rVV10 run on Al8 Co3 Mn1 Ni4 (I4/mmm) finished: alloy formation enthalpy from the P4/mmm parent compounds MnNiAl₂ and CoNiAl₂ = 2.759 meV/atom, polycrystalline Poisson's ratio ν (Hill average) = 0.267, polycrystalline longitudinal sound velocity = 6.999 km/s, transverse elastic wave velocity in the polycrystal = 3.945 km/s, Θ_D (elastic) = 570.4 K